At the N12 level, a film with its surfaces parallel to the (001) planes of Rb2HgGeSe4 (~14 Å thick, indexed on the ordered crystal's axes, outermost Se replaced by Te) (remark: doubtful: the cells may differ in a second way, such as a distortion that only some of them made, so their differences needn't come from the stated change) shows an electron affinity of 3.38 eV. At the HSE06+D3 level, a sheet of MgPb2I6 in C2/m (2 layers) shows a calculated smallest direct gap of 3.577 eV. At the MACE-MPA-0 (machine-learned potential) level, Ag5Sn in Cmmm, No. 65 shows a bulk modulus of 69 GPa. According to DFT-r2SCAN, a substitutional gold impurity at the zinc site (Au_{Zn}) (12-fold site) in AgCu4Zn8 in C2/m, No. 12 (1 out of 16) has a density of states within about 0.4 eV of the Fermi level of 0.230 states/eV per atom. According to DFT (LDA), L10 MnNi in P4/mmm, No. 123 has a density of states within about 0.4 eV of the Fermi level of 0.987 states/eV per atom, a spin polarisation near the Fermi level of -24.03 %, a largest spin moment on one atom of 3.213 μB, a magnetocrystalline anisotropy (positive for an easy axis) of -0.003 meV/atom, a magnetocrystalline anisotropy per volume (positive for an easy axis) of -0.045 MJ/m³ and an orbital moment of the most magnetic element of 0.028 μB. According to DFT-r2SCAN, KScTi2O6 in C2/c, No. 15 has an energy of formation of -3.20 eV/atom. At the PET-MAD-S 1.6 (machine-learned potential) level, LuIn8As9 in R3m, No. 160 (distant dopant pair) shows an interaction energy of the pair (negative for attraction) of -0.002 eV. At the BEEF-vdW level, the (001) surface of La2CrO6 in C2/c, No. 15 (t_film = 8.0 Å) shows an electron affinity of 3.16 eV. According to OFR2, a neutral Se interstitial in Hf5S3Se5Te2 in P3m1 (45-atom cell) has a density of states within about 0.4 eV of the Fermi level of 0.256 states/eV per atom. According to r²SCAN+SOC, Cu substituting for Au (14-fold site) in CaNi4Au8 in C2/m (1 in 16) (remark: doubtful: it includes the strain energy of another functional's geometry) has a substitution energy of 0.26 eV. According to DFT-PBEsol, the (100) surface of YSc2N3 in Cmcm, No. 63 (t_film = 17.1 Å) has an electron affinity of 2.72 eV. According to DFT-r2SCAN, the (100) surface of Z-phase TaCrN in P4/nmm (6.0 Å film) has a work function of 4.20 eV. According to DFT-r2SCAN, a substitutional antimony impurity at the tellurium site (Sb_{Te}) (site 2 of 2) in Hg4STe3 in P-4m2, No. 115 (x_Sb = 8.33%) (remark: doubtful: the moment doesn't fit the electron count, so bands are partly filled on this k-mesh) has a calculated gap between filled and empty levels of 0.000 eV. According to WC, the (001) surface of Mg2Pd2Ga3 in C2/m (12.4 Å film) (remark: doubtful: it includes the strain energy of another functional's geometry) has a surface energy of 1.41 J/m2. At the PBEsol+DMFT level, CaPdPtAu4 in I-4m2, No. 119 shows a largest lasting moment of a d shell in the paramagnet of 0.021 μB, a largest instantaneous moment of a d shell of 0.647 μB and a mass enhancement of the quasiparticles of 1.012. At the MACE-MPA-0 (machine-learned potential) level, GeTe2 in I-42d (remark: doubtful: it relaxed to a cell whose proportions differ from the given one's by over 8%) shows a volume of 35.2 Å³/atom. According to N12, a substitutional tin impurity at the indium site (Sn_{In}) (site 1 of 3) in Sr5In3 in Fmmm, No. 69 (1 out of 12) (remark: doubtful: it includes the strain energy of another functional's geometry) has a substitution energy of -0.72 eV. According to SOGGA, Pd2Au5Ag2 in C2/m, No. 12 has a density of states within about 0.4 eV of the Fermi level of 0.326 states/eV per atom. According to DFT-PBEsol, In5AlP4Sb2 in Pm, No. 6 has a calculated band gap of 0.00 eV. According to DFT-HSE06, the (0001) surface of Au2Cu3 in R-3m, No. 166 (t_film = 10.7 Å) has a density of states within about 0.2 eV of the Fermi level of 0.213 states/eV per atom. According to DFT (LDA), Pt substituting for Re in ReSTe in I-4m2 (1 in 8) (remark: doubtful: it includes the strain energy of another functional's geometry) has a substitution energy of 1.30 eV. According to DFT (LDA), a substitutional nickel impurity at the iridium site (Ni_{Ir}) in MgIrCuAl in F-43m, No. 216 (1 out of 8) (remark: doubtful) has a density of states within about 0.4 eV of the Fermi level of 0.373 states/eV per atom. At the rev-vdW-DF2 level, a substitutional silicon impurity at the phosphorus site (Si_{P}) (site 2 of 4) in In2GaP2As in Cm, No. 8 (1 out of 12) shows a calculated gap between filled and empty levels of 0.000 eV. At the DFT-HSE06 level, Pb substituting for Ge (site 3 of 3) in CaGeO3 wollastonite in P-1 (1 in 6) shows a calculated widest gap near the Fermi level of 4.066 eV and a calculated gap between filled and empty levels of 4.066 eV. At the r²SCAN+rVV10 level, a neutral oxygen monovacancy (V_{O}) (site 1 of 6) in WTi3O8 in Pmm2, No. 25 (24-atom host supercell) shows a density of states within about 0.4 eV of the Fermi level of 0.030 states/eV per atom, a net spin moment of the cell of 0.000 μB and a largest spin moment on one atom of 0.000 μB. At the r²SCAN+SOC level, a substitutional molybdenum impurity at the niobium site (Mo_{Nb}) (site 3 of 5) in Nb14VSn in P4/mmm, No. 123 (1 out of 28) shows a substitution energy of -0.09 eV. At the DFT-PBEsol level, RbBaRhF6 in F-43m, No. 216 shows an energy of formation of -2.66 eV/atom. According to r²SCAN+D3(BJ), a sheet of Zr2TaSe6 in C2/m (2 layers) has a density of states within about 0.2 eV of the Fermi level of 0.336 states/eV per atom. At the DFT-PBEsol level, HfIrSb in P-42m, No. 111 shows a density of states within about 0.4 eV of the Fermi level of 0.316 states/eV per atom, a shear modulus (Hill average) of 64.80 GPa, a Young's modulus (Hill average) of 170.6 GPa, an elastic constant C11 of 254.3 GPa, an elastic constant C12 of 108.9 GPa and an elastic constant C13 of 108.3 GPa. According to PET-MAD-S 1.6 (machine-learned potential), VSn2Se6 in R-3, No. 148 (remark: doubtful: it includes the strain energy of another functional's geometry) has an energy of formation of -0.48 eV/atom. According to HISS, palmierite-type Ba3Nb2O8 has a calculated widest gap near the Fermi level of 6.965 eV and a calculated gap between filled and empty levels of 6.965 eV. At the r²SCAN+rVV10 level, the (001) surface of NbRhNi2 in Pmmn (9.2 Å film) shows a density of states within about 0.2 eV of the Fermi level of 0.748 states/eV per atom.